First-principles data

* Ag3 Co2 Cu3 in #38, +1.5% [010]/[001] shear strain: r2SCAN density of states within about 0.2 eV of the Fermi energy 0.425 states/eV per atom, spin polarization P close to the Fermi level -35.37 %, largest single-site spin moment (m_max) 1.875 μ_B, strain energy 0.782 meV per atom, shear stress 1.188 GPa